The reaction Si-H* + Hf(MeCp)2Me(OMe) → Si-Hf(MeCp)2Me* + MeOH (Hf(MeCp)2Me(OMe) = methoxo(methyl)bis(methylcyclopentadienyl)hafnium) on Si(100)-(2×1):H with one H per dimer atom (cell footprint 1.18 nm²) was studied in rev-vdW-DF2//r²SCAN+rVV10 (remark: r2SCAN+rVV10 missed its lab check on barriers; a lower path may exist; the saddle may be that of another motion), where its activation barrier (from the adsorbed state) equals 1.38 eV and its transition-state energy (relative to the separated reactants) equals 0.73 eV.
The etch step (*O)2SiF2 + F(g) → (*O)SiF3 + *O• (F• breaking the Si-O back bond, from the Si side) on a-SiO2 with an areal fluorine density of 4.1×10¹⁴ cm⁻² (initial bond lengths at one Si site: Si–F 1.56 and 1.58 Å, Si–O 1.60 and 1.61 Å, cell area 1.45 nm²) was studied in HSE06-D3(BJ)//r²SCAN+rVV10 with a ωB97M-V cluster correction (remark: r2SCAN+rVV10 missed its lab check on barriers; one patch of a glass that a learned potential made; one site of one small amorphous model; semilocal DFT tends to lower or remove radicals' barriers; the saddle covers only a later part of the step; the surface is metastable, as it has a lower form), where its activation barrier (from the start of the path) equals -0.06 eV, its transition-state energy (relative to the separated reactants) equals -0.01 eV and its overall barrier (largest rise from any state to a later one) equals 0.08 eV.
The reaction C3H7Cl2Si* + H2O → C3H8Cl2OSi + H* at a full inhibitor layer of trichloro(propyl)silane (bound by Si(nPr)Cl3 + H* → SiC3H7Cl2* + HCl; 2.6 per nm²) on NH2/NH-terminated amorphous Si3N4 (4.3 NH2/nm², 4.3 NH/nm²) (cell footprint 1.16 nm²) was studied in r²SCAN+rVV10 (remark: this method missed its lab check on layers' densities and losses; a higher saddle may lie on the way; its edge-sharing tetrahedra may be unusually reactive; one patch of a glass that a learned potential made; the slab has a lower form), where its activation barrier (from the adsorbed state) equals 1.14 eV and its transition-state energy (relative to the separated reactants) equals 0.76 eV.
Within ωB97M-V//r²SCAN+rVV10, the reaction Ge-H* + InMe3 → Ge-InMe2* + CH4 (ligand exchange on a hydrogen-ended surface) on Ge(100)-(2×1), with one H on each dimer atom (1.28 nm² cell) (remark: not checked against measurements) is found to have an activation barrier (from the adsorbed state) of 1.18 eV, a transition-state energy (relative to the separated reactants) of 0.57 eV, a reverse barrier (from the adsorbed products) of 2.14 eV and an overall barrier (largest rise from any state to a later one, desorption included) of 1.18 eV.
The reaction O-H* + SiPh(OMe)3 → O-SiPh(OMe)2* + MeOH (first ligand exchange) on hydroxylated monoclinic HfO2(-111) surface with terminal and bridging OH densities of 2.3 and 2.3 nm⁻², respectively (cell cross-section 1.31 nm² parallel to the surface) was studied in r²SCAN+rVV10 (remark: this method missed its lab check on barriers; a higher saddle may lie on the way; the saddle covers only a later part of the step), where its activation barrier (from the start of the path) equals 0.68 eV, its transition-state energy (relative to the separated reactants) equals -1.76 eV, its reverse barrier (from the adsorbed products) equals 1.51 eV and its overall barrier (largest rise from any state to a later one, desorption included) equals 1.21 eV.
The reaction C7H5O* + H2O → benzaldehyde + OH* at a full inhibitor layer of benzaldehyde (bound by benzaldehyde → C7H5O* + ½ H2; 2.0 per nm²) on pristine W(110) (cell footprint 1.48 nm²) was studied in RPBE//r²SCAN+rVV10 (remark: r2SCAN+rVV10 missed its lab check on layers' densities and losses; includes a rearrangement of the surface), where its activation barrier (from the adsorbed state) equals 0.42 eV.
The reaction O-H* + SiH2Cl2 → O-SiH2Cl* + HCl (first ligand exchange) on (0001)-oriented α-Al2O3 with a hydroxylated surface, 15.3 bridge-bonded OH per nm² (cell cross-section 1.37 nm² parallel to the surface) was studied in ωB97M-V//r²SCAN+rVV10 (remark: r2SCAN+rVV10 missed its lab check on barriers), where its activation barrier (from the adsorbed state) equals 0.41 eV, its transition-state energy (relative to the separated reactants) equals -0.14 eV, its reverse barrier (from the adsorbed state) equals 0.24 eV and its overall barrier (largest rise from any state to a later one, desorption included) equals 0.60 eV.
Within ωB97M-V//r²SCAN+rVV10, the etch step (*Ge)(*GeCl)(*Si)SiCl + HCl(g) → (*Ge)(*Si)SiCl2 + *GeHCl (HCl breaking the Si-Ge dimer bond) on Si0.5Ge0.5(100)(2×1) with one Cl per dimer atom (simulation cell with a 1.22 nm² cross-section parallel to the surface) (remark: r2SCAN+rVV10 missed its lab check on barriers; one random arrangement of the alloy) is found to have an activation barrier (from the adsorbed state) of 1.85 eV, a transition-state energy (relative to the separated reactants) of 1.69 eV, a reverse barrier of 1.91 eV and an overall barrier (largest rise from any state to a later one) of 1.85 eV.